Computed values

HgCu2Bi (Pmmn) was studied in N12, where its formation energy equals 0.1 eV per atom. the hafnium platinum silicide HfPtSi (P63mc, No. 186) was studied in LDA, where its formation energy equals -1.1 eV per atom. Within LDA, LiAg2NbSe2S2 (P2) is found to have a formation energy of -0.7 eV per atom. the rubidium scandium selenide RbScSe2 (R-3m, No. 166) was studied in PBEsol, where its formation energy equals -1.6 eV per atom. Within LDA, the titanium copper boride Ti3CuB4 (Pmmm, No. 47) (remark: doubtful: it includes the strain energy of another functional's geometry) is found to have a formation energy of -0.9 eV per atom. Ba2ScAsS6 (Fm-3m, No. 225) was studied in rVV10 (remark: doubtful: it includes the strain energy of another functional's geometry), where its formation energy equals -1.4 eV per atom. Within HSE06, TiNbAl4 (F-43m) is found to have a formation energy of -0.4 eV per atom. intermetallic Sr2PtPd (Fm-3m, No. 225) was studied in HSE06 (remark: doubtful: it includes the strain energy of another functional's geometry), where its formation energy equals -0.7 eV per atom. intermetallic BaCaCuGa (R3m, No. 160) was studied in LDA (remark: doubtful: it includes the strain energy of another functional's geometry), where its formation energy equals -0.2 eV per atom. CdMg5S4Te2 (P3m1, No. 156) was studied in HSE06, where its formation energy equals -1.2 eV per atom. ScAl2Si2 (P-3m1) was studied in PET-OMAD-S (machine-learned potential), where its formation energy equals -0.3 eV per atom. Within HSE06, intermetallic Ti4RhIn (P4/mmm, No. 123) (remark: doubtful: it relaxed to a cell whose proportions differ from the given one's by over 8%) is found to have a formation energy of -0.5 eV per atom.